GeSe (amorphous), reaction Ge-Ge + H2S → Ge-SH + H-Ge of one molecule with one Ge-Ge bond, at the saddle point for a chosen 2.72 Å Ge–Ge bond whose attacked Ge is bonded to 2 Se and 1 Ge and whose leaving Ge is bonded to 2 Se and 2 Ge at 114°, 115° and 127° to it | r²SCAN+rVV10 (remark: a learned potential made the glass) | Bader charge on Ge at the site of attack: 0.74 e | Bader charge of the leaving germanium: 0.54 e | q_Bader(S of the molecule): -0.29 e | Bader charge q(H) of the transferred atom: 0.03 e
GeS2 (amorphous), reaction Ge-S + NH3 → Ge-NH2 + H-S of one molecule with one Ge-S bond, product state for one 2.15 Å Ge–S bond chosen for a low-energy transition state, attacked Ge bonded to 3 S, leaving S bonded to 2 Ge with a bond angle of 105° | r²SCAN+rVV10 (remark: a learned potential made the glass; other bonds change too) | Bader charge on Ge at the site of attack: 1.60 e | Bader charge of the leaving sulfur: -0.35 e | q_Bader(N of the molecule): -1.33 e | Bader charge q(H) of the transferred atom: 0.02 e
GeSe2 (amorphous), reaction Ge-Se + HBr → Ge-Br + H-Se of one molecule with one Ge-Se bond, reactant state with the molecule at one representative scissile bond (2.65 Å), target Ge centre bound to 3 Se, leaving-group Se bound to 3 Ge at 97° and 105° to the scissile bond | r²SCAN+rVV10 (remark: a learned potential made the glass) | Bader charge on Ge at the site of attack: 0.67 e | Bader charge of the leaving selenium: -0.54 e | q_Bader(Br of the molecule): -0.20 e | Bader charge q(H) of the transferred atom: 0.16 e